r²SCAN+rVV10 predicts that a neutral arsenic vacancy (4-fold site) in As2FeO [Pmc2_1] (32-atom cell, from the pure elements) has an E_form of 2.03 eV. BEEF-vdW predicts that the (101) surface of MoPt [P4/mmm] (4.5 Å film) has a computed band gap of 0.00 eV. HSE12 gives a S4SnV(001) slab [P2_1/c] (9.3 Å film) a maximum local spin moment of 1.808 Bohr magnetons. DFT-r2SCAN gives FLiNiO4S [P-1] a unit-cell edge length a of 5.113 Å, a length of lattice vector b of 5.360 Å and a lattice constant c of 7.132 Å. DFT-r2SCAN predicts that a neutral Al vacancy (site 4 of 5) in InAl5As5Sb [Cm] (36-atom cell, from the pure elements) (remark: doubtful) has an E_form of 3.53 eV. DFT-PBEsol gives a (111) slab of cesium hexabromotungstate(IV) [Fm-3m] (6.1 Å film) a specific surface energy of 0.08 J m⁻². DFT-r2SCAN gives the (100) surface of NiAg2Al4 [I4mm] (5.7 Å film) (remark: doubtful: it includes the strain energy of another functional's geometry) a specific surface energy of 1.00 J m⁻². DFT-PBEsol gives the (110) surface of TiTaMnIr [F-43m] (4.3 Å film) a nearest-neighbor distance averaged over all atoms of 2.458 Å, a distance between the top and bottom atomic planes of the slab of 2.153 Å and a minimum atomic pair distance r_min of 2.419 Å. r²SCAN+rVV10 predicts that Mn substituting for Ti in TiRhAs [P31m] (1 in 9) has a density of states within about 0.4 eV of the Fermi energy of 0.685 states/eV per atom, a spin polarisation of the electronic states near the Fermi level of 3.08 %, a total spin moment per cell of 3.399 Bohr magnetons and a maximum local spin moment of 4.077 Bohr magnetons. DFT-PBEsol gives AgBiSn2 [Cmcm] an atomic volume of 25.0 Å3/atom. DFT-PBEsol predicts that a neutral copper vacancy in Cl4CuIn [I-4] (30-atom cell) has a total spin moment per cell of 1 Bohr magnetons and a maximum local spin moment of 0.184 Bohr magnetons. vdW-DF-cx predicts that the (11-20) surface of AlBN2 [R3m] (5.7 Å film) has a VBM depth below vacuum of 5.39 eV. DFT (LDA) predicts that a neutral tungsten-on-molybdenum antisite defect (site 1 of 2) in Mo2S8VW [P3m1] (36-atom cell) has a density of states within about 0.4 eV of the Fermi energy of 0.217 states/eV per atom, a spin polarisation of the electronic states near the Fermi level of -3.66 %, a total spin moment per cell of 1.119 Bohr magnetons and a maximum local spin moment of 0.335 Bohr magnetons. DFT (LDA) gives P substituting for Se in Ta2Se [P4/nmm] (1 in 8) a density of states within about 0.4 eV of the Fermi energy of 0.547 states/eV per atom. optPBE-vdW gives an ordered Ba0.5Ca1.5Ge(110) slab [Pmc2_1] (8.6 Å film) (remark: doubtful: it includes the strain energy of another functional's geometry) a specific surface energy of 0.71 J m⁻². DFT-r2SCAN predicts that a neutral phosphorus-on-indium antisite defect (next to 4 As) in Al5As5In2P2 [Cm] (42-atom cell) has an average nearest-neighbor outward relaxation at the defect site of -0.070 Å and a maximum host-atom displacement Δr_max of 0.166 Å. DFT-HSE06 gives a neutral aluminum vacancy (site 3 of 3) in Al4Ba2GaSi3 [P-4m2] (40-atom cell, from the pure elements) (remark: doubtful: it includes the strain energy of another functional's geometry) an E_form of 0.69 eV. DFT-PBEsol gives a neutral O interstitial in Zr5TiN6 [P-3m1] (36-atom cell) a density of states within about 0.4 eV of the Fermi energy of 0.312 states/eV per atom. DFT-PBEsol gives Ba2MnO6Po [Fm-3m] (remark: not the ground state) an atomic volume of 13.9 Å3/atom. AM05 predicts that a neutral gallium-on-indium antisite defect (site 2 of 2) in As3GaIn2 [P2_1] (24-atom cell, from the pure elements) (remark: doubtful: it includes the strain energy of another functional's geometry) has an E_form of -0.17 eV. DFT-r2SCAN predicts that a neutral hydrogen interstitial defect in Cu6Ge2Y [P4/mmm] (36-atom cell) has a maximum host-atom displacement Δr_max of 0.092 Å. Experimentally, undoped MgSiO3 (enstatite, Pbca) has a band gap of 8.8 eV (300 K, normal-incidence specular reflectance). r²SCAN+rVV10 predicts that a neutral O vacancy (site 4 of 4) in MgSiO3 [Imm2] (30-atom cell) has a computed largest gap near E_F of 3.916 eV and a computed energy separation between the highest filled and lowest empty states of 3.916 eV. DFT-PBEsol predicts that an AgCl6K2V(10-10) slab [P-3m1] (5.9 Å film) has a specific surface energy of 0.09 J m⁻². DFT-HSE06 gives the (110) surface of SrCaHgAs2 [Cmc21] (12.7 Å film) a nearest-neighbor distance averaged over all atoms of 2.796 Å, a distance between the top and bottom atomic planes of the slab of 11.91 Å and a minimum atomic pair distance r_min of 2.597 Å. MACE-MPA-0 (machine-learned potential) predicts that a neutral Hf interstitial in La4HfZrO10 [Amm2] (48-atom cell, from the pure elements) has an E_form of 0.04 eV. DFT-r2SCAN gives a CuMoNi2(110) slab [P4/mmm] (3.7 Å film) a specific surface energy of 2.45 J m⁻². DFT-PBEsol predicts that Ruddlesden-Popper dibarium stannate [I4/mmm] has a harmonic average of the effective mass of holes over crystal directions of 1.699 m_e. DFT-r2SCAN gives a neutral iron vacancy in Al8Fe4La [I4/mmm] (26-atom cell, from the pure elements) an E_form of 1.78 eV. DFT-r2SCAN gives AlHfNi [P-62m] a density of states within about 0.2 eV of the Fermi energy of 0.364 states/eV per atom. DFT (LDA) gives a La3NSeTe(110) slab [P2_1/m] (7.6 Å film) (remark: doubtful: it includes the strain energy of another functional's geometry) a specific surface energy of 0.81 J m⁻². DFT-PBEsol predicts that CCrNa3O7Si [P2_1/m] has a formation energy from the elements of -2.08 eV/atom. TPSS gives monoclinic digallium trisulfide [Cc] a threshold energy for strong absorption (10 per micrometer) of 3.339 eV, a reflectivity R(λ = 589 nm) of 21.73 %, an index of refraction n for 589 nm light of 2.746, an optical extinction coefficient at a wavelength of 589 nm of 0.030, an index of refraction n for 193 nm light of 2.360 and an optical extinction coefficient at a wavelength of 193 nm of 1.906.